Task: estimate the r2SCAN result for monoclinic Ba3PdPt [C2/m].
Answer: bulk modulus B0 22 GPa

Task: estimate the r2SCAN result for KSbO3-type Bi3Ru3O11.
Answer: EFG tensor eigenvalue Vzz for Ru 11.6 ×10²¹ V/m², EFG asymmetry (Ru) 0.44, Ru NQCC (absolute value) 129 MHz and highest nuclear quadrupole resonance frequency of ruthenium 37.3 MHz

Task: estimate the r2SCAN+U+rVV10 result for orthorhombic Ti2ICl5 [Amm2].
Answer: energy separation to the next valence band of the same spin 0.73 eV

Task: estimate the r2SCAN result for tetragonal Nb2Mo3 [I4/mmm].
Answer: shear modulus 93.9 GPa, elastic modulus 248 GPa, ν 0.32, ρ 9.55 g/cm3, B 234 GPa and universal anisotropy index A^U 0.59